Simulation summary

At the r2SCAN+rVV10 level, the reaction SiCl2* → SiCl* + Cl* (decomposition of an adsorbed fragment; the group's Cl moves to a surface Ge atom that is bonded to its site) bridging neighbouring atoms of two dimers in one row (Si and Si) on Si₀.₅Ge₀.₅(001)-(2×1) at the Si in-plane lattice parameter (ε = −2.0%), otherwise clean (2.36 nm² surface cell) (remark: one random arrangement of the alloy; the reference surface relaxed to a lower form) shows a TS distance between the Cl and Ge atoms that become bonded of 2.31 angstrom, a TS bond length of the Si–Cl bond that is cleaved of 2.88 angstrom and a lower bound on the TS imaginary frequency of 113 1/cm.